{"compound": "AlCdInO₄", "space_group": "Imma, no. 74", "system": "point defect N_O (next to 1 Al, 1 Cd and 2 In), substitution level 1/16", "method": "RPBE", "calculated energy gap between occupied and unoccupied states [eV]": 0.000}
{"compound": "MoW₆", "space_group": "C2/m, no. 12", "method": "PBEsol", "B0 [GPa]": 317}
{"compound": "SnSi2GeO8", "space_group": "C2", "method": "MACE-MPA-0 (machine-learned potential)", "ΔHf [eV atom⁻¹]": -2.3}
{"compound": "(101̄0) wurtzite HgTe surface", "space_group": "P6₃mc, no. 186", "system": "d_slab = 4.0 Å", "method": "PBEsol", "E_vac − E_CBM [eV]": 4.0, "experiment": "HgTe (F-43m): electron affinity 5.5 eV"}
{"compound": "O₄SiTi", "space_group": "I4₁md, no. 109", "method": "r2SCAN", "remark": "doubtful: it includes the strain energy of another functional's geometry", "ΔHf [eV atom⁻¹]": -3.0}
{"compound": "NbVN2", "space_group": "P3m1", "system": "(11-20) surface, 9.3 Å film", "method": "WC", "remark": "doubtful: it includes the strain energy of another functional's geometry", "surface formation energy [J m⁻²]": 1.8}
{"compound": "(111) Cr surface", "space_group": "Im3̄m, no. 229", "system": "d_slab = 6.5 Å", "method": "r²SCAN+rVV10", "WF [eV]": 4.3, "experiment": "Cr (Im-3m): work function 4.45 eV (approximate, photoelectric threshold)"}
{"compound": "(111) L12 MnPt₃ surface", "system": "d_slab = 6.8 Å", "method": "RPBE", "remark": "doubtful: it includes the strain energy of another functional's geometry", "surface formation energy [J m⁻²]": 1.4}